RaHfS₃ [P6₃/mmc] by DFT-r2SCAN => enthalpy of formation -2.08 eV per atom